First-principles data

HSE06 at r2SCAN's lattice predicts that B on Si's site next to O on C's site in 4H-SiC (P63mc) (4H polytype, charge +1, Cs symmetry) has a mean separation of the defect's boron atom from 3 neighbouring carbon atoms of 1.634 Å and a mean separation of the defect's oxygen atom from 3 neighbouring silicon atoms of 1.847 Å.